| compound | symmetry | case | functional | remark | average electron effective mass [mₑ] |
|---|---|---|---|---|---|
| tetragonal BiOI | P4/nmm | sheet, 1 layer | rev-vdW-DF2 | - | 0.18 |
| O$_{8}$ScTa$_{2}$Y | P2 | - | TPSS | doubtful | 1.90 |
| PtS$_{4}$Sn | Imma | - | DFT-PBE | - | 0.46 |
| Ge$_{2}$O$_{8}$SiSn | P1 | - | DFT-PBEsol | - | 0.58 |
| F$_{4}$Pb | I4/mmm | ultrathin sheet, 1 layer | PBE+D3(BJ) | - | 1.06 |
| B$_{2}$K$_{2}$O$_{6}$Zr | R$\bar{3}$m | - | DFT-PBE | - | 1.08 |
| MoSeTe | P6$_{3}$mc | - | DFT (LDA) | - | 0.52 |
| Al$_{3}$As$_{2}$Ga$_{3}$P$_{4}$ | Cm | - | DFT-PBEsol | doubtful | 0.34 |
| Al$_{2}$InN$_{3}$ | Cmc2$_{1}$ | - | DFT-PBE | - | 0.25 |
| Hf$_{2}$S$_{6}$Sn | C2/m | ultrathin sheet, 1 layer | r²SCAN+D3(BJ) | - | 0.47 |
| KLa$_{2}$NaO$_{12}$Sn$_{4}$ | Pmm2 | - | PW91 | - | 0.18 |
| Na2LaLuO4 | I-4m2 | - | RPBE | - | 0.41 |